Simulation summary

| Formula | Space group | Functional | Result | experiment |
|---|---|---|---|---|
| PbGeTe3 | P21/c | r²SCAN+rVV10 | volumetric mass density 6.67 g cm⁻³; energy above the convex hull of competing phases 61 meV/atom; cohesive energy per atom 3.09 eV atom⁻¹ | - |
| WC | Pm-3m | r2SCAN | volumetric mass density 13.13 g cm⁻³; cohesive energy per atom 7.10 eV atom⁻¹; DOS at EF 0.62 per eV per atom | WC (P-6m2): density = 15.5 g/cm³ (ceramic, true specific gravity), cohesive energy = 376 kcal/mol |